- MnCo3 (space group I4/mmm): r2SCAN maximum ρλ over the transport axes 13.3 ×10⁻¹⁶ Ω m², current spin polarization 64 %
- Li2Sc(HPO4)(PO4) (space group P21): r2SCAN effective electron mass at 5° to the a direction 6.7 mₑ, b-axis electron effective mass 26 mₑ, effective electron mass at 5° to the ab-plane normal 44 mₑ
- LaRh2Cu4 (space group I4/mmm): r2SCAN (remark: metallic, and in good metals electrons carry most of the heat) κ$_{el}$ at 300 K from the Wiedemann–Franz relation 17 W/mK, Pugh's ratio B/G 2.93, longitudinal speed of sound 4.72 km/s, transverse speed of sound 2.29 km/s, average acoustic velocity 2.57 km/s, θ$_{Debye}$ 309 K, κ$_{ph}$,min 0.84 W/mK
- SrAu$_4$ZnIn (space group I$\bar{4}$m2): r2SCAN density of states at the Fermi level 0.35 per eV per atom
- La2RuZn (space group Amm2): r2SCAN L* 79, a* value 1, CIELAB b* -1, metric chroma C*$_{ab}$ 2
- SrPdCuGa (space group R3m): r2SCAN density of states at the Fermi level 0.45 per eV per atom
- NaPuVCl$_6$ (space group P$\bar{3}$1c): r2SCAN+U+rVV10 shifted to the HSE06 gap refractive index perpendicular to the c axis at 589 nm 1.83, refractive index along the c axis at 589 nm 1.75
- Dy$_2$MoO$_6$ (space group C2/c): HSE06 (remark: 4f levels left out) calculated minimum direct band gap 3.35 eV
- La4Ag (space group I4/mmm): r2SCAN interband imaginary permittivity ε″ at 0.5 eV 45, interband imaginary permittivity ε″ at 0.75 eV 38, interband imaginary permittivity ε″ at 1 eV 39, interband imaginary permittivity ε″ at 1.25 eV 41, interband imaginary permittivity ε″ at 1.5 eV 34, interband imaginary permittivity ε″ at 2 eV 21
- Sc6Os7Al16 (space group Fm-3m): r2SCAN shear modulus G 86.2 GPa, Young's modulus of elasticity 217 GPa, transverse contraction ratio 0.26, density 7.18 g/cm³, bulk modulus of elasticity 151 GPa, universal anisotropy index A^U 0.70
- MnFeF$_4$ (space group P2$_1$/c): r2SCAN+U average partial charge on manganese by Bader partitioning 1.66 e, average partial charge on iron by Bader partitioning 1.61 e, average partial charge on fluorine by Bader partitioning -0.82 e
- Cr$_2$Pt$_9$Ga (space group P4/mmm): r2SCAN volume 14.8 Å^3/atom
- CrRh$_2$Cu (space group Pmmm): r2SCAN highest spin moment in any atom-centred sphere 2.58 μ_B
- SrPtGa$_2$Ge (space group Imm2): r2SCAN platinum 5d occupation number per atom 9.1, mean energy of the filled platinum 5d states measured from the Fermi level -3.27 eV, gallium 4s occupation number per atom 1.1, mean energy of the filled gallium 4s states measured from the Fermi level -6.92 eV, gallium 4p occupation number per atom 2.3, mean energy of the filled gallium 4p states measured from the Fermi level -3.60 eV
- Tl3Pr2TbS6 (space group C2/m): r2SCAN+rVV10 minimum terbium–sulfur bond distance d$_{min}$ 2.77 angstrom, minimum praseodymium–sulfur bond distance d$_{min}$ 2.86 angstrom, minimum thallium–sulfur bond distance d$_{min}$ 3.20 angstrom
- Ta$_5$V$_5$Ge$_6$ (space group Amm2): r2SCAN average Bader volume per Ta atom 16.1 Å³, average Bader volume per V atom 10.8 Å³, average Bader volume per Ge atom 17.9 Å³
- Mg$_{14}$CrZn (space group Amm2): r2SCAN volume 21.4 Å^3/atom
- Mg$_2$Zn$_3$Al (space group R$\bar{3}$m): r2SCAN R at λ = 450 nm 81 %, R at λ = 550 nm 79 %, R at λ = 633 nm 80 %, R at λ = 650 nm 80 %
- SrCa2Al4 (space group Immm): r2SCAN absolute value of eQV_zz/h at the calcium nucleus 0.932 MHz, maximum calcium nuclear quadrupole resonance (NQR) frequency 0.187 MHz
- C$_{24}$H$_{20}$BRb (space group I$\bar{4}$2m): r2SCAN+rVV10 minimum carbon–hydrogen bond distance d$_{min}$ 1.08 angstrom, d$_{NN}$(C–C) 1.39 angstrom, minimum boron–carbon bond distance d$_{min}$ 1.64 angstrom, minimum rubidium–carbon bond distance d$_{min}$ 3.24 angstrom
- Cr4SnGeC2 (space group P-6m2): r2SCAN logarithmic volume derivative of the magnetic moment 1.24, bulk modulus of elasticity 128 GPa
- CaCuF4 (space group I4/mcm): r2SCAN total magnetic moment per atom 0.00 μB/atom
- Rb2NiF4 (space group I4/mmm): HSE06 maximum absolute site-projected moment within Ni spheres 1.75 μ_B
- TiFeRhGa (space group F-43m): r2SCAN gallium 4s occupation number per atom 1.2, mean energy of the filled gallium 4s states measured from the Fermi level -7.94 eV, gallium 4p occupation number per atom 2.5, mean energy of the filled gallium 4p states measured from the Fermi level -3.98 eV